{"formula": "the reaction Ru(C2H5)Cp(CO)2* → Ru(cyclo[CCHCHCHCH])(C2H5)(CO)2* + H* on Ru(10-11)", "xc": "optB88-vdW//rev-vdW-DF2", "remark": "this method puts whole depositions too far uphill; a ligand is bound by another atom than usual; a pose with a barely broken bond is lower", "reaction energy (each species adsorbed separately) [eV]": -1.20}
{"formula": "HCOOH(a) → COOH(a) + H(a) on the Mo(321) facet", "xc": "RPBE//rev-vdW-DF2", "remark": "not checked against measurements", "reaction energy (each species adsorbed separately) [eV]": -0.54}